Simulation summary

DFT (r2SCAN) gives MnCoAs (Pnma) an energy of formation of -0.29 eV per atom. DFT-PBE gives AlCrO4Rb2 (C2) an energy of formation of -2.00 eV per atom. DFT (r2SCAN) gives Cs2NaS4Ta (C2/c) an energy of formation of -1.46 eV per atom. DFT (r2SCAN) gives UMgPt2 (Fm-3m) an energy of formation of -0.80 eV per atom. hybrid DFT (HSE06) gives Cl3FPb2 (P2/c) an energy of formation of -1.49 eV per atom. DFT-PBE predicts that SmPt2O4 (I41/a) has an energy of formation of -1.57 eV per atom. DFT-PBE gives α-Bi2O3 (P21/c) an energy of formation of -1.19 eV per atom. In experiments on it, the formation enthalpy is -564 kJ/mol. DFT-PBE predicts that AgS3Ta (Cmcm) has an energy of formation of -0.68 eV per atom. r2SCAN+U predicts that Br8ReV2 (C2/m) has an energy of formation of -0.82 eV per atom. DFT (r2SCAN) gives KLaHf2S6 (C2/m) an energy of formation of -1.95 eV per atom. DFT (r2SCAN) predicts that CuEuNi4 (P6/mmm) has an energy of formation of -0.13 eV per atom. DFT (r2SCAN) gives Cs3KO2 (R-3m) an energy of formation of -1.10 eV per atom. r2SCAN+U gives Cr2NiO6Tc (R3) an energy of formation of -1.94 eV per atom. DFT-PBE predicts that BLaPt2 (P6222) has an energy of formation of -0.92 eV per atom. DFT-PBE gives PTaZr (P4/nmm) an energy of formation of -0.93 eV per atom. DFT-PBE gives FeSiTi (P-62m) (no spin) an energy of formation of -0.71 eV per atom. r2SCAN+rVV10 gives Ca3Sb2 (P-3m1) an energy of formation of -1.19 eV per atom. In the lab, Ca3Sb2 (P-3m1) shows a formation enthalpy of -728 kJ/mol (La2O3 type (D5_2), 298 K). DFT-PBE predicts that BCNiY (P4/nmm) has an energy of formation of -0.53 eV per atom. HSEsol gives WI2Cl4 (C2/m) an energy of formation of -0.59 eV per atom. DFT-PBE predicts that tetragonal GaMn2Pt (I-4m2) has an energy of formation of -0.32 eV per atom. r2SCAN+rVV10 predicts that Sb2Sn5Te8 (I4/mmm) has an energy of formation of -0.20 eV per atom. DFT (r2SCAN) gives Pd2Sn2Sr (P4/nmm) an energy of formation of -0.75 eV per atom. r2SCAN+D4 predicts that S3O4Cl6 (C2) has an energy of formation of -0.57 eV per atom. DFT (r2SCAN) predicts that Pd8Zn (I4/mmm) has an energy of formation of -0.17 eV per atom. DFT (r2SCAN) predicts that rocksalt rubidium iodide has an energy of formation of -1.73 eV per atom. In the lab, it shows a formation enthalpy of -333.9 kJ/mol (B1, 298.15 K). DFT (r2SCAN) gives CdSi2Te (P2221) an energy of formation of 0.15 eV per atom. DFT (r2SCAN) predicts that AgCu2NaSe2 (P4mm) has an energy of formation of -0.41 eV per atom. r2SCAN+rVV10 gives SnTaO2F3 (Cc) (no spin) an energy of formation of -2.87 eV per atom. DFT (r2SCAN) predicts that H3LuRh (P4/nmm) has an energy of formation of -0.56 eV per atom. r2SCAN+rVV10 predicts that H7K3O17S4 (P1) has an energy of formation of -1.54 eV per atom. r2SCAN+U predicts that Cl6MnZr (R3) has an energy of formation of -1.93 eV per atom. r2SCAN+U predicts that F11Fe2Rb7 (C2/m) has an energy of formation of -2.83 eV per atom.